[r2SCAN+rVV10] free-standing wurtzite (P6_3mc) AlN(0001) slab with 4 cation layers, 2×2 cell, with 1 × (N³⁻ added on the positive face and N³⁻ taken off on the negative face) per 33 Å² cell (remark: not checked against measurements): average M–N_3c bond length on the negative polar face = 1.79 angstrom, average Bader charge of N bonded to 3 cations at the negative polar face = -2.31 e
[r2SCAN+rVV10] free-standing wurtzite (P6_3mc) GaN(101̄0) slab with 6 cation layers, 2×1 cell, with 1 H2O taken up on each face per 33 Å² cell (remark: not checked against measurements): ⟨d_M–N⟩ for surface μ_3-N = 1.88 angstrom, average Bader charge of surface N_3c = -1.59 e, ⟨d_M–N⟩ for surface μ_4-N = 1.97 angstrom, average Bader charge of surface N_4c = -1.60 e, mean cation–NH₂ bond distance for 2-fold coordinated NH₂ at the surface = 2.10 angstrom, ⟨q_Bader⟩ of μ_2-NH₂ at the surface = -0.52 e